ωB97X-D3(BJ) gives the homogeneous gas reaction in which WOCl4 and BH3 swap ligands to yield WH(O)Cl3 and BH2Cl a length of the newly formed W–H bond in the first product of 1.69 Å, a W–H Mayer bond order in the first product (new bond) of 0.91 and a Hirshfeld charge of W in the first product of 0.64 e.

ωB97X-D3(BJ) predicts that the transition state of the gas-phase ligand exchange WH2Cp2 + AlCl3 → WHCp2Cl + AlHCl2 (singlet path) has a W-H distance (breaking bond) of 2.45 Å, a Mayer bond order for the W-H bond being cleaved of 0.26, an Al-Cl distance (breaking bond) of 2.18 Å, a Mayer bond order for the Al-Cl bond being cleaved of 0.86, a forming W–Cl bond length of 3.03 Å and a MBO of the forming W–Cl bond of 0.33.

PBE0-D3(BJ) predicts that gaseous WHBr5 has a r(W-H) between the central atom and the ligand of 1.650 Å, a closest W-Br separation between the central atom and its ligands of 2.389 Å, a longest center-to-ligand W-Br distance of 2.514 Å, an intrinsic atomic orbital partial charge on the central tungsten of 1.00 e and a QTAIM charge on the central W of 2.02 e.

ωB97X-D3(BJ) gives gaseous WH2F3 (name: trifluorodihydridotungsten) a centre-to-ligand W–H distance of 1.679 Å, a shortest central atom–ligand distance d(W–F) of 1.819 Å, a longest W(center)–F(ligand) distance of 1.884 Å, a min ∠F-W-F of 105 °, a maximum F-W-F angle of 149 ° and a smallest F–W–H bond angle of 83 °.